Computed values

formula & symmetry & case & functional & remark & result \\
\hline
LiSrP & P6₃/mmc & - & r2SCAN+rVV10 & - & incompressibility 49 GPa \\
NaRhGeO₄ & Pmmn & - & DFT-HSE06 & - & computed VBM–CBM gap 3.60 eV \\
Cu₃In₂CmO₆ & C2/m & temperature: 300, grain: 50 & DFT-HSE06 & without scattering by spins & κ_L along the highest-κ_L direction (BTE, HSE06, 300 K) 9.22 W/(m K); mean phonon thermal conductivity κ_ph at 300 K for isotopically pure material (Boltzmann transport, HSE06) 7.59 W/(m K); 300 K lattice thermal conductivity (LTC) along a from the Peierls–Boltzmann equation using HSE06 7.11 W/(m K); BTE-calculated LTC along the b axis at 300 K using HSE06 6.35 W/(m K); component of the lattice thermal conductivity tensor along c at 300 K (DFT-HSE06, BTE) 8.67 W/(m K) \\
Cu₁₁CoIn₄S₁₆ & P4̄m2 & - & r2SCAN+rVV10 & - & net magnetic moment μ 0.08 Bohr magnetons per atom \\